1. Cl-exchanged β-Si3N4(0001) (initially 6.0 NH2 and 6.0 NH per nm², 6.0 NH2 per nm² replaced by Cl), reaction NH2(surface) + 1/2 Cl2(g) → Cl(surface) + 1/2 N2(g) + H2(g), in-plane supercell area: 1.50 nm2: r2SCAN+rVV10 (remark: not checked against measurements) ΔEr averaged over coverage from 0 to this value -0.33 eV
2. Pt(111) surface carrying 3.7 adsorbed chlorine atoms per nm², with no termination before adsorption, reaction HCl(g) → Cl(surface) + 1/2 H2(g), in-plane supercell area: 0.80 nm2: rev-vdW-DF2//r2SCAN+rVV10 (remark: r2SCAN+rVV10 missed its lab check; r2SCAN+rVV10's magnetism here may be an artefact) ΔEr averaged over coverage from 0 to this value -0.54 eV
3. initially bare Mo(100), after adsorbing 15.2 F per nm², reaction HF(g) → F(surface) + 1/2 H2(g), 0.79 nm² cell: r2SCAN+rVV10 (remark: this method missed its lab check; r2SCAN+rVV10's magnetism here may be an artefact) ΔEr averaged over coverage from 0 to this value -1.43 eV
4. HF/fluorinated α-Al2O3(0001), θ(HF) = 4.4 nm⁻², bridging F before adsorption 15.3 nm⁻², reaction HF(g) → HF(surface, split or whole), in-plane supercell area: 1.37 nm2: RPBE//r2SCAN+rVV10 (remark: not checked against measurements; a rebuilt layer, which a real surface needn't reach) ΔEr averaged over coverage from 0 to this value -0.35 eV, mean ΔE_rxn from 2.9 nm⁻² up to this coverage -0.37 eV
5. Al(100) surface carrying 6.3 adsorbed fluorine atoms per nm², with no termination before adsorption, reaction HF(g) → F(surface) + 1/2 H2(g), in-plane supercell area: 1.27 nm2: r2SCAN+rVV10 (remark: this method missed its lab check; a rebuilt layer, which a real surface needn't reach) ΔEr averaged over coverage from 0 to this value -1.95 eV
6. initially bare amorphous HfO2, after replacing 0.8 O per nm² by S, reaction O(surface) + H2S(g) → S(surface) + H2O(g), 1.20 nm² cell: RPBE//r2SCAN+rVV10 (remark: not checked against measurements; one patch of a glass that a learned potential made) ΔEr averaged over coverage from 0 to this value -0.21 eV
7. Ru(0001) surface carrying 5.3 adsorbed bromine atoms per nm², with no termination before adsorption, reaction HBr(g) → Br(surface) + 1/2 H2(g), in-plane supercell area: 0.76 nm2: rev-vdW-DF2//r2SCAN+rVV10 (remark: r2SCAN+rVV10 missed its lab check) ΔEr averaged over coverage from 0 to this value -2.07 eV
8. rearranged form of bare β-Ga2O3(010), after replacing 5.1 O per nm² by 2 F each, reaction O(surface) + 2 HF(g) → 2 F(surface) + H2O(g), 1.37 nm² cell: r2SCAN+rVV10 (remark: not checked against measurements; a rebuilt layer, which a real surface needn't reach) ΔEr averaged over coverage from 0 to this value -2.33 eV, mean ΔE_rxn from 2.9 nm⁻² up to this coverage -2.08 eV
9. initially clean GaAs(110) after adsorption of 13.3 Cl atoms per nm², reaction HCl(g) → Cl(surface) + 1/2 H2(g), in-plane supercell area: 1.35 nm2: rev-vdW-DF2//r2SCAN+rVV10 (remark: r2SCAN+rVV10 missed its lab check on metals; a rebuilt layer, which a real surface needn't reach) ΔEr averaged over coverage from 0 to this value -0.61 eV
10. TiN(111), with a full layer of O in the places of the next N, after adsorbing 3.2 Cl per nm², reaction 1/2 Cl2(g) → Cl(surface), 0.93 nm² cell: RPBE//r2SCAN+rVV10 (remark: not checked against measurements; a rebuilt layer, which a real surface needn't reach) ΔEr averaged over coverage from 0 to this value -2.07 eV
11. initially bare NiSi(010), in the setting Pnma, whose b is the shortest axis, after adsorbing 7.1 I per nm², reaction 1/2 I2(g) → I(surface), 1.13 nm² cell: r2SCAN+rVV10 (remark: not checked against measurements; a rebuilt layer, which a real surface needn't reach; the starting surface has a lower form) ΔEr averaged over coverage from 0 to this value -1.58 eV, mean ΔE_rxn from 3.5 nm⁻² up to this coverage -1.43 eV
12. pristine bixbyite-type In2O3(111) after adsorption of 6.8 H/nm², reaction 1/2 H2(g) → H(surface), in-plane supercell area: 1.78 nm2: HSE06//r2SCAN+rVV10 (remark: not checked against measurements; a rebuilt layer, which a real surface needn't reach; electrons probably enter the slab's conduction band, so it's sensitive to the cell and method; its electronic state is in doubt) ΔEr averaged over coverage from 0 to this value -0.27 eV, mean ΔE_rxn from 4.5 nm⁻² up to this coverage -0.08 eV
13. F-modified α-quartz SiO2(0001) with F in place of 9.7 OH per nm², on a surface of 9.7 geminal silanols per nm², reaction OH(surface) + HF(g) → F(surface) + H2O(g), in-plane supercell area: 1.44 nm2: r2SCAN+rVV10 (remark: not checked against measurements) ΔEr averaged over coverage from 0 to this value -0.21 eV, mean ΔE_rxn from 6.3 nm⁻² up to this coverage -0.22 eV
14. initially bare wurtzite ZnO(10-10) after substitution of 6.0 O/nm² by S, reaction O(surface) + 1/2 S2(g) → S(surface) + 1/2 O2(g), in-plane supercell area: 1.34 nm2: r2SCAN+rVV10 (remark: not checked against measurements) ΔEr averaged over coverage from 0 to this value 0.71 eV
15. initially bare Si0.5Ge0.5(100), with buckled dimers (p(2×2)), after adsorbing 6.5 Br per nm², reaction 1/2 Br2(g) → Br(surface), in-plane supercell area: 1.23 nm2: RPBE//r2SCAN+rVV10 (remark: r2SCAN+rVV10 missed its lab check on metals; one random arrangement of the alloy) ΔEr averaged over coverage from 0 to this value -1.63 eV, mean ΔE_rxn from 4.9 nm⁻² up to this coverage -1.47 eV
16. initially clean RuAl(110) after adsorption of 4.0 H atoms per nm², reaction 1/2 H2(g) → H(surface), in-plane supercell area: 1.00 nm2: RPBE//r2SCAN+rVV10 (remark: r2SCAN+rVV10 missed its lab check; r2SCAN+rVV10's magnetism here may be an artefact) ΔEr averaged over coverage from 0 to this value -0.55 eV, mean ΔE_rxn from 1.0 nm⁻² up to this coverage -0.57 eV
17. Ge(100) slab with F surface coverage of 9.4 atoms per square nanometre, built from the bare p(2×2) surface with buckled dimers, reaction F(g) → F(surface), in-plane supercell area: 1.28 nm2: RPBE//r2SCAN+rVV10 (remark: r2SCAN+rVV10 missed its lab check on metals; a rebuilt layer, which a real surface needn't reach) ΔEr averaged over coverage from 0 to this value -4.11 eV
18. fluorinated ZrO2(-111) (monoclinic, rearranged, with F) + 0.8 adsorbed HF per nm², reaction HF(g) → HF(surface, split or whole), in-plane supercell area: 1.33 nm2: rev-vdW-DF2//r2SCAN+rVV10 (remark: not checked against measurements; a rebuilt layer, which a real surface needn't reach) ΔEr averaged over coverage from 0 to this value -0.89 eV
19. hydroxylated anatase TiO2(001) [4.7 terminal OH nm⁻², 1.6 OH nm⁻² → Br], reaction OH(surface) + 1/2 Br2(g) → Br(surface) + 1/2 O2(g) + 1/2 H2(g), in-plane supercell area: 1.28 nm2: HSE06//r2SCAN+rVV10 (remark: not checked against measurements; a rebuilt layer, which a real surface needn't reach) ΔEr averaged over coverage from 0 to this value 2.06 eV
20. AlN(0001) with 75% of the surface Al atoms terminated by NH2 and 25% by NH3, after adsorption of 1.0 HF/nm², reaction HF(g) → HF(surface, split or whole), in-plane supercell area: 1.00 nm2: rev-vdW-DF2//r2SCAN+rVV10 (remark: not checked against measurements; the polar slab has an unscreened field) ΔEr averaged over coverage from 0 to this value -1.79 eV
21. Si(111) with a full top-site Cl termination (one Cl per top Si atom) after adsorbing 10.4 Cl per nm², reaction HCl(g) → Cl(surface) + 1/2 H2(g), in-plane supercell area: 1.15 nm2: rev-vdW-DF2//r2SCAN+rVV10 (remark: r2SCAN+rVV10 missed its lab check on metals; a rebuilt layer, which a real surface needn't reach) ΔEr averaged over coverage from 0 to this value -0.51 eV
22. Cu(110) surface carrying 2.8 adsorbed nitrogen atoms per nm², with no termination before adsorption, reaction N(g) → N(surface), in-plane supercell area: 0.72 nm2: r2SCAN+rVV10 (remark: this method missed its lab check) ΔEr averaged over coverage from 0 to this value -4.19 eV
23. initially bare InP(110), after adsorbing 1.4 F per nm², reaction HF(g) → F(surface) + 1/2 H2(g), 1.47 nm² cell: r2SCAN+rVV10 (remark: this method missed its lab check on metals) ΔEr averaged over coverage from 0 to this value -0.31 eV
24. Ir(111) surface carrying 15.7 adsorbed hydrogen atoms per nm², with no termination before adsorption, reaction H(g) → H(surface), in-plane supercell area: 0.76 nm2: rev-vdW-DF2//r2SCAN+rVV10 (remark: r2SCAN+rVV10 missed its lab check) ΔEr averaged over coverage from 0 to this value -2.77 eV
25. initially bare NiAl(110), after adsorbing 17.3 N per nm², reaction N(g) → N(surface), 0.92 nm² cell: r2SCAN+rVV10 (remark: this method missed its lab check; a rebuilt layer, which a real surface needn't reach) ΔEr averaged over coverage from 0 to this value -5.38 eV
26. GaN(0001) having three Ga–OH and one Ga–H2O per four top-layer Ga atoms, with 5.7 Ga–OH per nm² then converted to Ga–Br, reaction OH(surface) + HBr(g) → Br(surface) + H2O(g), in-plane supercell area: 1.05 nm2: RPBE//r2SCAN+rVV10 (remark: not checked against measurements; a rebuilt layer, which a real surface needn't reach; the polar slab has an unscreened field; the starting surface has a lower form) ΔEr averaged over coverage from 0 to this value -0.40 eV, mean ΔE_rxn from 2.9 nm⁻² up to this coverage -0.16 eV
27. rearranged form of amorphous InGaZnO4 with OH, after adsorbing 6.9 HF per nm², reaction HF(g) → HF(surface, split or whole), 1.16 nm² cell: rev-vdW-DF2//r2SCAN+rVV10 (remark: not checked against measurements; a rebuilt layer, which a real surface needn't reach; one patch of a glass that a learned potential made) ΔEr averaged over coverage from 0 to this value -1.10 eV, mean ΔE_rxn from 5.2 nm⁻² up to this coverage -0.96 eV
28. restructured, hydroxylated h-La2O3(0001) surface bearing OH, after OH-to-F exchange at 2.5 sites per nm², reaction OH(surface) + 1/2 F2(g) → F(surface) + 1/2 O2(g) + 1/2 H2(g), in-plane supercell area: 1.20 nm2: HSE06//r2SCAN+rVV10 (remark: not checked against measurements) ΔEr averaged over coverage from 0 to this value -1.22 eV